Computed values

Compound	Symmetry	System	Theory	Average volume per atom [A^3/atom]
MoHfTi2C4	C2/m	uniaxial [010] strain of +1.2%	GGA-PBEsol	10.6